Computed values

LaAg3Fe4O12 in Im-3 by DFT-r2SCAN => site magnetic moment (max.) 3.76 Bohr magnetons, volume magnetization μ0M 0.00 T, energy of the lowest non-ferromagnetic order relative to the ferromagnetic state -52.4 meV per magnetic atom